First-principles data

Within ωB97M-V//r2SCAN+rVV10, the reaction Hf(acac)2* + Cl* + Hacac(g) → Hf(acac)3* + HCl(g) at a top Hf atom (originally bonded to 4 O and 3 Cl) on chlorinated m-HfO2(-111) with 9.2 Cl/nm² (1.31 nm² surface cell) (remark: not checked against measurements; a state may be metastable; crowded by its periodic images; includes the strain of a crowded layer; may include a rearrangement of the surface) is found to have a reaction energy of the ligand's uptake of 0.15 eV.
Within ωB97M-V//r2SCAN+rVV10, the reaction Al* + F* + SiI4(g) → AlI* + SiFI3(g) at a top Al atom (originally bonded to 2 O and 2 F) on amorphous Al2O3 (7.2 F nm⁻²) (1.11 nm² surface cell) (remark: not checked against measurements; one patch of a glass that a learned potential made; the surface is metastable, as it has a lower form) is found to have a reaction energy of the ligand's uptake of -0.26 eV.